Calculated properties

## 4H-carborundum, Li(Si) defect, site 2a, first coordination shell 4 × C, average site–C distance 1.88 Å
r2SCAN results
Q_Bader(Li), q = 0: 0.86 e
Q_Bader(Li), q = -1: 0.85 e
Q_Bader(Li), q = -2: 0.85 e
Q_Bader(Li), q = -3: 0.84 e

## tungstenite (tungsten(IV) sulfide) (P6_3/mmc), Li(W) defect
r2SCAN+rVV10 results
Q_Bader(Li), q = 0: 0.87 e